Calculated properties

DFT (PBEsol) run on tetragonal Fe7Si (iron silicide) in I4/mmm, (100)-oriented surface, 3.9 Å film finished: E_surf = 2.72 J m⁻²
DFT (PBEsol) run on cubic V-Ru-Ga compound VRu2Ga(110) surface in Fm-3m, 6.3 Å film finished: E_surf = 2.66 J m⁻²
SevenNet-0 (machine-learned potential) run on tetragonal Ti-Ru-Al compound Ti4Ru5Al(101) surface in P4/mmm, 11.9 Å film finished: E_surf = 2.39 J m⁻²
PET-MAD-S 1.6 (machine-learned potential) run on tetragonal GeSiC(110) surface in I41md, 5.9 Å film finished: E_surf = 1.93 J m⁻²